First-principles data

We ran DFT-r2SCAN on AgSrSeF in P4/nmm (at T = 300 K) and found that its intragranular κ_lat along the a axis (grain size 100 nm) is 1.4 W/m·K, its b-axis lattice thermal conductivity of a single 100 nm grain is 1.4 W/m·K and its lattice contribution to the thermal conductivity along c within one grain of size 100 nm is 0.44 W/m·K.

We ran HSE06 + spin-orbit coupling on holes in CdC2O2N2H6I2 in P-1 and found that its max. power factor/τ (T = 300 K) is 20 ×10¹⁰ W/(m K² s), its max. power factor/τ (T = 600 K) is 28 ×10¹⁰ W/(m K² s) and its max. power factor/τ (T = 900 K) is 32 ×10¹⁰ W/(m K² s).